Calculated properties

Formula; Symmetry; Case; Method; Result
BNd3O9W; P6_3, No. 173; for T = 600 K; r2SCAN; "phononic part of the thermal conductivity 1.6 W/(m·K); isotopically pure κ_ph 1.7 W/(m·K); κ_L at 100 nm grain size 1.4 W/(m·K); phononic thermal diffusivity 0.56 mm²/s; C_V 2.88 MJ/(m³ K); heat-capacity-weighted anharmonic linewidth (% of frequency) 5.2"
Cs3NaPb4; Cmcm, No. 63; for T = 300 K; r2SCAN; "a-axis phonon thermal conductivity κ_ph 0.19 W/(m·K); κ_L,b 0.16 W/(m·K); lattice thermal conductivity κ_l in the c direction 0.19 W/(m·K)"